Compound & Space group & Case & Functional & Result \\
\hline
cubic ordered Sc$_3$Si$_{0.5}$Ge$_{0.5}$C & Fm$\bar{3}$m, No. 225 & biaxially strained by +0.8% in the (001) plane & v2-sregTM & D(E) averaged from about 0.2 eV below to about 0.2 eV above E$_F$ 0.478 states/eV per atom \\
tetragonal AuB & P4/nmm, No. 129 & - & PBEsol+SOC & D(E) averaged from about 0.2 eV below to about 0.2 eV above E$_F$ 0.315 states/eV per atom; average Fermi velocity 5.961 10⁵ m/s \\
monoclinic NiBi$_2$ & C2/m, No. 12 & - & GGA-PBEsol & D(E) averaged from about 0.2 eV below to about 0.2 eV above E$_F$ 0.454 states/eV per atom \\
tetragonal Cd$_4$Cu & I4/mmm, No. 139 & - & HSE12 & D(E) averaged from about 0.2 eV below to about 0.2 eV above E$_F$ 0.256 states/eV per atom \\